Calculated properties

clean NiSi(010) (Pnma setting, b the shortest axis), surface Ni atom (bonded to 4 Si, and to Cl of the adsorbate; 0.3 Å above the adsorbate-free surface's top heavy atom) beside intact adsorbed HfCl4, adsorption density 0.89 nm⁻²
functional: r2SCAN on r2SCAN+rVV10 geometries
remark: the thin slab distorts; the surface is metastable, as it has a lower form
ground-state QTAIM charge of Ni: -0.30 e
Bader charge on core-ionised Ni, counting the hole's positive charge: 0.07 e